MgCd2SeTe2 in Cm, at 2 GPa
functional: GW (G0W0 from r2SCAN)
computed lowest direct bandgap: 2.347 eV